Calculated properties

optB88-vdW predicts that Mo8C3P [P422] (remark: doubtful: it includes the strain energy of another functional's geometry) has an energy of mixing from Mo2P and Mo2C in the I4/mcm structure of 47.17 meV/atom.